First-principles data

When MgZrO3 (space group R-3) is calculated with DFT (r2SCAN), the lowest zone-centre optic mode frequency (negative when imaginary) is 175.8 cm⁻¹, the lattice thermal conductivity at room temperature, averaged over x, y and z is 8.960 W/(m K), the in-plane (⊥ c) lattice thermal conductivity at room temperature is 8.974 W/(m K) and the direction-averaged lattice contribution to the thermal conductivity at room temperature with every element isotopically pure is 9.093 W/(m K).

When GaSnIO6 (space group P312, trigonal) is calculated with SevenNet-l3i5 (machine-learned potential), the lowest zone-centre optic mode frequency (negative when imaginary) is 85.77 cm⁻¹.